Task: estimate the r2SCAN meta-GGA result for Ni3SrSb2 (space group No. 12).
Answer: ρ 7.55 g/cc, decomposition energy ΔEd (compound minus competing phases) 57 meV per atom, E_coh 3.89 eV per atom and density of states at the Fermi level 0.59 per eV per atom

Task: estimate the r2SCAN meta-GGA result for the (110) face of SnTiO3 (space group No. 87).
Answer: specific surface energy 0.21 J/m^2

Task: estimate the r2SCAN meta-GGA result for the (11-1) face of Rh3Ca2Si5 (space group No. 15).
Answer: specific surface energy 1.38 J/m^2

Q: What does r2SCAN meta-GGA give for the (011) face of CrNiO4 (space group No. 63)?
A: The ionization potential (IP) is 7.35 eV.

Q: What does r2SCAN+rVV10 give for TiSi2O6 (space group No. 15)?
A: The ρ is 3.21 g/cc, the decomposition energy ΔEd (compound minus competing phases) is 21 meV per atom and the E_coh is 6.64 eV per atom.

Q: What does r2SCAN meta-GGA give for Cr2Ce3N6 (space group No. 139)?
A: The ρ is 7.33 g/cc, the decomposition energy ΔEd (compound minus competing phases) is -7 meV per atom, the E_coh is 5.67 eV per atom and the density of states at the Fermi level is 0.63 per eV per atom.

Q: What does HSE06 hybrid DFT give for AlHg2CuS4 (space group No. 82)?
A: The theoretical band gap Eg is 1.34 eV.

Q: What does RPBE give for the (111) face of Ga3Zr4Ge (space group No. 25) (slab: large)?
A: The adsorption energy of atomic hydrogen at the GGA-RPBE level is -0.629 eV.

Task: estimate the r2SCAN meta-GGA result for Cd5SeS4 (space group R3m).
Answer: E_form -0.79 eV per atom

Task: estimate the r2SCAN meta-GGA result for the (112) face of D022-Ga3Ti (remark: on (112), next to Ti).
Answer: r2SCAN E_act for surface dissociation of CH4 (gas-phase initial state) 1.073 eV, r2SCAN E_act for CH4_ads dissociation 1.16 eV and energy of the CH4 dissociation transition state with the r2SCAN functional 1.07 eV

Q: What does HSE06 hybrid DFT give for Ag2SiSe2S (space group No. 36)?
A: The theoretical band gap Eg is 1.72 eV.

Q: What does r2SCAN meta-GGA give for CrGaNiO4 (space group No. 91)?
A: The largest atomic magnetic moment is 2.40 μ_B, the saturation magnetization is 0.00 T and the magnetic energy difference ΔE = E_other − EFM (lowest-energy other order) is -12 meV per magnetic atom.

Q: What does r2SCAN+rVV10 give for Gd2NCl2 (space group No. 164)?
A: The interlayer sliding barrier is 1.13 meV/Å².

Q: What does the study of doping limits (r2SCAN, against HSE06's band edges) give for zircon-type ThSiO4?
A: The p-type doping limit relative to the valence band maximum is 0.80 eV.

Task: estimate the r2SCAN+rVV10 result for GaCs2F5 (space group No. 123).
Answer: E_form -3.10 eV per atom

Q: What does DD-RSH-CAM with spin-orbit coupling give for AgCdGaTe3 (space group C2221)?
A: The theoretical DD-RSH-CAM Eg(min. direct) − Eg(fundamental) is 0.00 eV.